First-principles data

Compound & Symmetry & Functional & Calculated band gap [eV] & measured \\
\hline
CuGaSe2 & I-42m & ωB97X & 6.5 & CuGaSe2 (chalcopyrite, I-42d): band gap = 1.68 eV (300 K) \\
Ru₂Pd₂SbAs & P4̄m2 & hybrid DFT (HSE06) & 0.0 & - \\